Formula & Space group & Functional & Remark & Energy of mixing from W3MoS8 and Ta3MoS8 in the Cm structure [meV/atom] \\
\hline
MoW$_{2}$TaS$_{8}$ & P1, no. 1 & PBE & doubtful: it includes the strain energy of another functional's geometry & 2.956 \\